{"formula": "amorphous InGaZnO₄", "case": "Zn atom (bonded to 4 O; 3.44 Å from the defect) at interstitial H (charge -1; as H on metal; nearest metals In at 1.8 Å, In at 1.9 Å, Ga at 3.1 Å, Ga at 3.2 Å and Zn at 3.4 Å)", "xc": "HSE06 on r2SCAN geometries", "remark": "such values missed their lab check; a learned potential made the glass; usually not the lowest form at this charge; includes a lasting rearrangement of the glass; the sign means little, as η is near 1", "quadrupole coupling C_Q of ⁶⁷Zn [MHz]": -26.4}